First-principles data

compound  system  theory  remark  result
4H-SiC  Tc-on-Si substitution, on the quasi-cubic site of Si, net spin 2 μB at charge +1 and 1 μB at charge 0  hybrid DFT (HSE06)  such energies were too low in their lab check  vertical emission energy if radiative (electron capture at charge +1) 1.27 eV; vertical photoionization energy (electron release from charge 0) 1.78 eV; vertical emission energy if radiative (hole capture at charge 0) 1.36 eV; vertical photoionization energy (hole release from charge +1) 1.87 eV
ZnO (P63mc) with Zr on 2.78% of the Zn sites (1.2×10²¹ cm⁻³)  periodic array of neutral dopants, at the undoped r2SCAN lattice, no spin-orbit coupling  DFT (r2SCAN)  not checked against measurements  Fermi level above the conduction band edge (undoped host with as many electrons in jellium) 1.691 eV
β-Ga2O3  V_O, fourfold O site, charge +2, no free-carrier scattering, 1e20 defects/cm³, 300 K, relaxation-time approximation  PBEsol (partly with r2SCAN force constants) + T-matrix and Boltzmann transport  the same calculation in r2SCAN missed its lab check on dopants that give free carriers; the defect's scattering is probably a little low; a lower structure may have been missed; this charge state may not be the stable one  phonon frequency (below which 50% of the heat is carried) 2.0 THz; phonon mean free path (below which 50% of the heat is carried) 74 nm
the gas-phase ligand exchange NbCl5 + AlH(CH3)2 → NbHCl4 + Al(CH3)2Cl  -  PBE0-D3(BJ)//ωB97X-D3(BJ)  not checked against measurements  transition-state enthalpy at 298 K (relative to the separated reactants, singlet path, step 2 of 2) -118.1 kJ/mol
fcc Ir(100) after random deposition of 7.6 O atoms per nm² and a subsequent anneal  mean of 2 samples, 118 Å² surface cell  PBEsol + spin-orbit coupling + Boltzmann transport  the same calculation in r2SCAN missed its lab check  diffuseness 1 - p of electron scattering (share of drift momentum lost, 0 if specular) 0.710; added resistivity times thickness per surface of a thick film 5.46 μΩ cm nm
hydroxylated α-Al2O3(0001) surface with 15.3 bridging OH groups per nm²  band of the Mo-F stretch of F bonded to Mo (mixed with the bend of OH bonded to two Al; the higher in wavenumber of 2 such; one mode per cell) at the reacting site before the step O-H* + O-MoF5* → (O)2MoF4* + HF (earlier: MoF6 binds at O-H and loses F as HF), 1.4 nm² cell  r2SCAN+rVV10  such values missed their lab check in r2SCAN+rVV10  harmonic wavenumber 675 cm-1
SiO2(101) (α-cristobalite, 4.9 Si–CH3 nm⁻²)  C atom (bonded to 3 H and Al; one of 2 alike) of intact adsorbed AlMe2Cl, coverage 0.61 per nm²  r2SCAN+rVV10  -  bond length C-H 1.09 Å; bond length C-Al 1.96 Å; height above the adsorbate-free surface's top heavy atom 1.1 Å
single Ag-for-W substitution in the uppermost atomic plane of W(110)  -  RPBE on rescaled rev-vdW-DF2 geometries  the same calculation in rev-vdW-DF2 missed its lab check on pure metals  substitution energy (Ag taken from solid Ag, W returned to solid W) 0.50 eV; segregation energy (from the like site 4.4 Å deep, negative if this site is favored) -2.00 eV